Q: What does LAK ΔSCF on r2SCAN geometries give for an O atom (neighbours Ga at 1.90 Å (which has 5 O), Zn at 1.98 Å (4 O), Zn at 2.05 Å (4 O), In at 2.19 Å (5 O)) in InGaZnO4 (amorphous, quench rate = 270 K/ps) (quenched, defect-free, sample ID 1) (remark: not checked against measurements; a learned potential made the glass)?
A: The O 1s core-level shift (CLS) from the mean O binding energy in the pristine film is -0.01 eV.